Simulation summary

trigonal Se₇TeW₄ (P3m1, no. 156), -2.4% biaxial strain in the (0001) plane
functional: PBE+D3(BJ)
remark: without LO-TO splitting
highest-frequency Γ mode without LO–TO splitting: 309 cm⁻¹

rhombohedral B₂NP (R3m, no. 160), +0.8% biaxial strain in the (11-20) plane
functional: PET-MAD-S 1.6 (machine-learned potential)
remark: without LO-TO splitting
highest-frequency Γ mode without LO–TO splitting: 994 cm⁻¹

Cd2AsI (P3m1)
functional: DFT-PBE
atomic volume: 36 Å³ per atom

FeB-type BMn (Pnma, no. 62)
functional: DFT-PBEsol
density of states within about 0.2 eV of the Fermi energy: 0.588 states/eV per atom
spin polarization near E_F: 28.78 %
maximum spin magnetic moment on a single atom: 1.823 μ_B